S3 Se1 Zn4 in P-43m, substitutional boron on the selenium site, chemically ordered alloy | r²SCAN | minimum B–S interatomic distance in charge state +5 1.84 Å | displacement of B from the lattice site in charge state +5 2.82 Å | minimum B–S interatomic distance in charge state +3 1.86 Å | displacement of B from the lattice site in charge state +3 2.34 Å